a Si vacancy near the interface of SiO2 on 4H-SiC(11-20), 6.8 Å into the 4H-SiC from interface 1, at a site bonded to 4 C | DFT-HSE06 (remark: one site in one model; the defect moves or rebonds away from this site; this method missed its lab check; includes rebonding) | vertical transition level for charge 0 to -1 above the VBM of 4H-SiC: 3.08 eV | reorganisation energy released in charge state -1 after vertical charge transition from 0: 0.94 eV | vertical transition level for charge -1 to 0 above the VBM of 4H-SiC: 1.08 eV | reorganisation energy released in charge state 0 after vertical charge transition from -1: 1.07 eV | total mass-weighted displacement, 0/-1: 9.4 amu^½ Å